DFT results

Within PBEsol, cubic perovskite LaAlO₃ (ε_[110] = +1%, uniaxial) is found to have an energy relative to the unstrained structure of 1.088 meV per atom and a uniaxial stress σ (positive in tension) of 3.458 GPa.
ordered Ga₀.₅Al₀.₅Sb (space group R3m, No. 160) (under 0.5 GPa pressure) was studied in GW (G0W0 from PBE), where its calculated smallest direct gap equals 0.738 eV.
Within PW91, Sc3In3AlN7 (space group Cm) (remark: doubtful: it includes the strain energy of another functional's geometry) is found to have a ΔEf of -0.80 eV atom⁻¹.
A sheet of TaSe2 was studied in LDA, where its ΔEf equals -0.74 eV atom⁻¹.
CuGaAl (space group R-3m) was studied in RPBE (remark: doubtful: it includes the strain energy of another functional's geometry), where its ΔEf equals -0.03 eV atom⁻¹.
matlockite (PbFCl) (space group P4/nmm) (at 2 GPa) was studied in PBEsol (remark: doubtful), where its reciprocal of the direction-averaged inverse hole effective mass equals 0.886 mₑ.
Ge₃Hf₃N₈ (space group Cc, No. 9) was studied in PBE (remark: doubtful), where its ΔEf equals -0.69 eV atom⁻¹.
GaAlBAs₃ (space group P3m1, No. 156) was studied in PET-MAD-S 1.6 (machine-learned potential) (remark: without LO-TO splitting), where its ω_max(Γ) equals 621 cm^-1.